Calculated properties

At the PBEsol level, tetragonal NbMoCo6 (P4/mmm, #123) shows a cell volume per atom of 11 Å^3/atom.